{"formula": "AlInSb2(11-20) surface", "sg": "P3m1, No. 156", "case": "8.9 Å thick film", "xc": "DFT (PBEsol)", "specific surface energy [J m-2]": 0.45}